Simulation summary

r2SCAN meta-GGA run on PaPt2Zn (R-3m) finished: zz component of the Pt electric-field-gradient tensor in its principal axis system = 11.5 ×10²¹ V/m², asymmetry parameter of the electric field gradient at Pt = 0.00
r2SCAN meta-GGA run on V4NiAuC2 (P-6m2) finished: zz component of the Au electric-field-gradient tensor in its principal axis system = -17.0 ×10²¹ V/m², asymmetry parameter of the electric field gradient at Au = 0.00
r2SCAN meta-GGA run on Hf2Fe2CoIrAl2 (P-4m2) finished: zz component of the Ir electric-field-gradient tensor in its principal axis system = 1.85 ×10²¹ V/m², asymmetry parameter of the electric field gradient at Ir = 0.00, magnitude of e²qQ/h at the Ir site = 36.5 MHz, frequency of the uppermost Ir NQR line = 18.2 MHz
r²SCAN+rVV10 run on Pb6HgCl12 (R-3) finished: zz component of the Hg electric-field-gradient tensor in its principal axis system = 3.73 ×10²¹ V/m², asymmetry parameter of the electric field gradient at Hg = 0.00, magnitude of e²qQ/h at the Hg site = 34.9 MHz, frequency of the uppermost Hg NQR line = 17.4 MHz
r2SCAN meta-GGA run on Rh4IrCu (C2/m) finished: zz component of the Ir electric-field-gradient tensor in its principal axis system = 3.99 ×10²¹ V/m², asymmetry parameter of the electric field gradient at Ir = 0.05, magnitude of e²qQ/h at the Ir site = 78.7 MHz, frequency of the uppermost Ir NQR line = 39.4 MHz
r²SCAN+rVV10 run on CsGdHgS3 (Cmcm) finished: zz component of the Hg electric-field-gradient tensor in its principal axis system = -25.5 ×10²¹ V/m², asymmetry parameter of the electric field gradient at Hg = 0.17, magnitude of e²qQ/h at the Hg site = 239 MHz, frequency of the uppermost Hg NQR line = 120 MHz
r2SCAN meta-GGA run on LaMnIrGe2 (I-4m2) finished: zz component of the Ir electric-field-gradient tensor in its principal axis system = 0.69 ×10²¹ V/m², asymmetry parameter of the electric field gradient at Ir = 0.12, magnitude of e²qQ/h at the Ir site = 13.5 MHz, frequency of the uppermost Ir NQR line = 6.79 MHz
r2SCAN meta-GGA run on La5In3Br (P63/mcm) finished: zz component of the In electric-field-gradient tensor in its principal axis system = 6.10 ×10²¹ V/m², asymmetry parameter of the electric field gradient at In = 0.64, magnitude of e²qQ/h at the In site = 114 MHz, frequency of the uppermost In NQR line = 18.3 MHz, zz component of the Br electric-field-gradient tensor in its principal axis system = -3.52 ×10²¹ V/m², asymmetry parameter of the electric field gradient at Br = 0.00
r2SCAN meta-GGA run on Na4CrIr3S8 (R-3m) finished: zz component of the Ir electric-field-gradient tensor in its principal axis system = 8.49 ×10²¹ V/m², asymmetry parameter of the electric field gradient at Ir = 0.95
r2SCAN meta-GGA run on Zr2PdAu (P4/mmm) finished: zz component of the Au electric-field-gradient tensor in its principal axis system = -17.5 ×10²¹ V/m², asymmetry parameter of the electric field gradient at Au = 0.00, magnitude of e²qQ/h at the Au site = 232 MHz, frequency of the uppermost Au NQR line = 116 MHz
r2SCAN meta-GGA run on KHg2PdF8 (P-1) finished: zz component of the Hg electric-field-gradient tensor in its principal axis system = -37.7 ×10²¹ V/m², asymmetry parameter of the electric field gradient at Hg = 0.45
r2SCAN meta-GGA run on MgPtSi (Pnma) finished: zz component of the Pt electric-field-gradient tensor in its principal axis system = 23.1 ×10²¹ V/m², asymmetry parameter of the electric field gradient at Pt = 0.29
r2SCAN meta-GGA run on SrIr2Zn3 (P6/mmm) finished: zz component of the Ir electric-field-gradient tensor in its principal axis system = -18.4 ×10²¹ V/m², asymmetry parameter of the electric field gradient at Ir = 0.73, magnitude of e²qQ/h at the Ir site = 364 MHz, frequency of the uppermost Ir NQR line = 197 MHz
r2SCAN meta-GGA run on Ho2HgO4 (C2/m) finished: zz component of the Hg electric-field-gradient tensor in its principal axis system = -63.9 ×10²¹ V/m², asymmetry parameter of the electric field gradient at Hg = 0.17, magnitude of e²qQ/h at the Hg site = 598 MHz, frequency of the uppermost Hg NQR line = 300 MHz
r2SCAN meta-GGA run on Ca2Au2Zn3 (C2/m) finished: zz component of the Au electric-field-gradient tensor in its principal axis system = 18.5 ×10²¹ V/m², asymmetry parameter of the electric field gradient at Au = 0.22
r²SCAN+rVV10 run on NiIrSb6 (C2/m) finished: zz component of the Ir electric-field-gradient tensor in its principal axis system = -3.89 ×10²¹ V/m², asymmetry parameter of the electric field gradient at Ir = 0.47, magnitude of e²qQ/h at the Ir site = 76.8 MHz, frequency of the uppermost Ir NQR line = 39.8 MHz
r²SCAN+rVV10 run on Tl3BiSe4 (R-3m) finished: zz component of the Bi electric-field-gradient tensor in its principal axis system = 1.28 ×10²¹ V/m², asymmetry parameter of the electric field gradient at Bi = 0.00, magnitude of e²qQ/h at the Bi site = 13.0 MHz, frequency of the uppermost Bi NQR line = 2.17 MHz
r²SCAN+rVV10 run on Ca3PtBi2 (Pnma) finished: zz component of the Pt electric-field-gradient tensor in its principal axis system = 45.6 ×10²¹ V/m², asymmetry parameter of the electric field gradient at Pt = 0.08
r2SCAN meta-GGA run on Ba8RhPt2In (P2/m) finished: zz component of the Pt electric-field-gradient tensor in its principal axis system = -7.05 ×10²¹ V/m², asymmetry parameter of the electric field gradient at Pt = 0.40
r2SCAN meta-GGA run on Pd3AuZn6 (P21/m) finished: zz component of the Au electric-field-gradient tensor in its principal axis system = -5.85 ×10²¹ V/m², asymmetry parameter of the electric field gradient at Au = 0.07, magnitude of e²qQ/h at the Au site = 77.4 MHz, frequency of the uppermost Au NQR line = 38.7 MHz
r2SCAN meta-GGA run on PtCuAl (Fdd2) finished: zz component of the Pt electric-field-gradient tensor in its principal axis system = -9.82 ×10²¹ V/m², asymmetry parameter of the electric field gradient at Pt = 0.72
r2SCAN meta-GGA run on LaCu2Au (Cmcm) finished: zz component of the Au electric-field-gradient tensor in its principal axis system = 21.5 ×10²¹ V/m², asymmetry parameter of the electric field gradient at Au = 0.01, magnitude of e²qQ/h at the Au site = 284 MHz, frequency of the uppermost Au NQR line = 142 MHz
r²SCAN+rVV10 run on ordered Mg0.5Hg0.5Se (C2/m) finished: zz component of the Hg electric-field-gradient tensor in its principal axis system = -60.7 ×10²¹ V/m², asymmetry parameter of the electric field gradient at Hg = 0.13
r2SCAN meta-GGA run on Sc4IrTe (Pnma) finished: zz component of the Ir electric-field-gradient tensor in its principal axis system = 24.8 ×10²¹ V/m², asymmetry parameter of the electric field gradient at Ir = 0.49, magnitude of e²qQ/h at the Ir site = 490 MHz, frequency of the uppermost Ir NQR line = 255 MHz